Within HSE, Mg2Zn4S4TeSe [Cm] is found to have a calculated bandgap of 2.0 eV.